Q: What does PET-OMat-S (machine-learned potential) give for Bi2SbTe3 in P-3m1 (remark: doubtful: it relaxed to a cell whose proportions differ from the given one's by over 8%)?
A: The elastic modulus C44 is 34.66 GPa, the Poisson's ratio (Voigt–Reuss–Hill average) is 0.304, the aggregate compressional wave velocity V_P is 3.028 km s⁻¹, the transverse acoustic velocity v_T in polycrystalline form is 1.606 km s⁻¹ and the Debye temperature from elastic wave velocities is 168.3 K.